Computed values

Formula & Symmetry & System & Theory & Remark & Electron effective mass [electron masses] & measured \\
\hline
magnesium cyanamide & R-3m & - & TPSS & - & 0.96 & - \\
cadmium germanium nitride & R-3m & - & PBE+rVV10L+U & - & 0.11 & - \\
rhombohedral KNbO3 & R3m & - & PBEsol & doubtful & 0.65 & - \\
hexagonal lithium antimonide & - & - & PBEsol & - & 0.27 & - \\
In2GaN3 & Immm & - & vdW-DF-cx & - & 0.09 & - \\
Ga2InP3 & P3m1 & - & PBEsol & - & 0.09 & - \\
CaCN2 & R-3m & on the lattice of CdCN2 & PBEsol & doubtful & 0.59 & - \\
B3 zinc oxide & - & under biaxial strain of -1% in the (001) plane & WC & - & 0.12 & unstrained ZnO (phase not stated): electron mass 0.24 m_e (single crystal, bare mass, above LO phonon frequency, Faraday effect) \\